Computed values

formula, space group, case, theory, remark, enthalpy of formation [eV atom⁻¹]
Lu4MgHgS8, "F-43m, No. 216", -, PBE+D3(BJ), -, -1.9
PbSnI4, "P2/m, No. 10", "atomically thin sheet, 1L nanosheet", PBEsol+D3, doubtful: it includes the strain energy of another functional's geometry, -0.8
CaAgCoAs2, "I-4m2, No. 119", -, PW91, not the ground state; doubtful: it includes the strain energy of another functional's geometry, -0.3
ZnCdSiGeO6, "R3, No. 146", -, RPBE, doubtful: it includes the strain energy of another functional's geometry, -1.4
Cu4InGa3O8, "P-3m1, No. 164", -, r2SCAN, doubtful: it includes the strain energy of another functional's geometry, -1.4
RhCoNiAl3, "Immm, No. 71", -, PET-OMat-S (machine-learned potential), -, -0.7
Sb2SeTe2, "P21/m, No. 11", -, PBE, -, -0.2
Pb4Sn2SeSTe4, Cm, -, PBE, doubtful: it includes the strain energy of another functional's geometry, -0.4
Y2Al3In3N8, "Cmm2, No. 35", -, r2SCAN, -, -0.9
Hf3Zr2SnO2, "C2, No. 5", -, PBE, doubtful: it includes the strain energy of another functional's geometry, -1.3
In2GaAlSe6, "Cm, No. 8", -, LDA, doubtful: it includes the strain energy of another functional's geometry, -0.5
LuIn3, Pm-3m, -, PET-MAD-S 1.6 (machine-learned potential), -, -0.4